DFT results

ScAgGa [P31m], neutral Ga vacancy, supercell size: 27 atoms | PBEsol | density of states within about 0.4 eV of the Fermi level: 0.592 states/eV per atom
Ba2PtZn3Ga4 [P-4m2], neutral Ga vacancy (site 2 of 3), supercell size: 30 atoms | PBEsol | density of states within about 0.4 eV of the Fermi level: 0.498 states/eV per atom
TaCoAl5 [P4/mmm], substitutional Ru impurity at the Co site, sublattice concentration 1/4 | LDA | density of states within about 0.4 eV of the Fermi level: 0.470 states/eV per atom
Pt3Ni5GeSi3 [Pm], neutral Pt vacancy (10-fold site), 24-atom cell | optB88-vdW | density of states within about 0.4 eV of the Fermi level: 0.276 states/eV per atom
CoAl5 [I4/mcm] | MS1 | density of states within about 0.4 eV of the Fermi level: 0.316 states/eV per atom
γ-TiAl [P4/mmm], substitutional Mo impurity at the Al site, sublattice concentration 1/16 | BEEF-vdW | density of states within about 0.4 eV of the Fermi level: 0.884 states/eV per atom
Pt3Ag5 [P4/mmm], neutral Ag vacancy (site 1 of 3), 32-atom cell | PBEsol (remark: doubtful) | density of states within about 0.4 eV of the Fermi level: 0.741 states/eV per atom
NiSnSb [R-3m], substitutional In impurity at the Sn site, with 12.5% indium | optB88-vdW | density of states within about 0.4 eV of the Fermi level: 0.506 states/eV per atom
Y5Sn3 [P63/mcm] | HSE06 | density of states within about 0.4 eV of the Fermi level: 0.455 states/eV per atom
Au12CuIn3 [Amm2], neutral antisite In on the Au sublattice (site 3 of 7), supercell size: 32 atoms | r2SCAN | density of states within about 0.4 eV of the Fermi level: 0.290 states/eV per atom
Ni7RhPd2 [C2] | HSEsol | density of states within about 0.4 eV of the Fermi level: 0.359 states/eV per atom | spin polarisation near the Fermi level: -35.64 % | largest spin moment on one atom: 1.124 μB
BaCaZn2Ga2 [P-3m1], substitutional Cd impurity at the Ga site, sublattice concentration 1/8 | r2SCAN | density of states within about 0.4 eV of the Fermi level: 0.470 states/eV per atom